Compound; Symmetry; Method; E_form [eV per atom]
HfTiCN; P4/nmm; r²SCAN; -1.45
Hf2TaN3; I4/mmm; r²SCAN; -1.61
Zr5CSb3; Pnma; r²SCAN; -0.69
In32Sb2Te15S31; Cm; HSEsol; -0.54